{"formula": "(113)-oriented LaPdBi2 surface", "sg": "P4/nmm, No. 129", "xc": "r2SCAN+rVV10", "work function [eV]": 3.90}
{"formula": "(201)-oriented La5Pt4 surface", "sg": "C2/m, No. 12", "xc": "DFT-r2SCAN", "work function [eV]": 2.82}